| Crystal | Case | Method | Remark | Shortest F-Ir distance [Å] | Bader charge of the F solute [e] | Expansion normal to the boundary, relative to the clean one [Å] |
|---|---|---|---|---|---|---|
| F at the Σ = 9 (114)[1-10] symmetric tilt grain boundary in fcc Ir | substituted for Ir, areal solute concentration 0.8 atoms/nm² | r2SCAN | a lower structure may exist | 2.06 | -0.65 | 0.00 |